Sc2(SeO3)2(SeO4) in P2_1/c, monoclinic (gap: own, wavelength: 266, thickness: 500) was studied in r2SCAN with independent particles and r2SCANh's gap, at 266 nm, where its real part of the refractive index at 266 nm (provided the direct gap exceeds the photon energy) equals 2.04 and its Δn at 266 nm (for hν < direct E_g) equals 0.226.